Calculated properties

an O vacancy near the interface of nitrided SiO2 on Si0.75Ge0.25(110) strained to Si (0.6 Å into the amorphous SiO2 from interface 1, at a site bonded to 2 Si) was studied in HSE06 (remark: one site in one model; shallow levels aren't counted), where its stable charge across the gap of Si0.75Ge0.25 equals 0.00 e.